First-principles data

Q: What does r2SCAN+rVV10 on rescaled rev-vdW-DF2 geometries give for a single Mo_Rh defect on a site 0.7 Å under the stepped (211) surface of Rh (remark: the same calculation in rev-vdW-DF2 missed its lab check on pure metals; the slab may have a lower magnetic state)?
A: The reaction energy ΔE for host + Mo(s) → Mo-substituted host + Rh(s) is -0.76 eV and the solute segregation energy (zero at the corresponding site 4.5 Å deep, negative where this site is more stable) is 0.08 eV.